When Ti2Cl3I3 (space group Pm) is calculated with vdW-DF-cx, the maximum site-projected spin moment is 0.001 Bohr magnetons.

We ran GGA-PBEsol on tetragonal ordered PbZr0.5Ti0.5O3 (space group P4/mmm) (remark: doubtful) and found that its ΔEf is -2.45 eV per atom.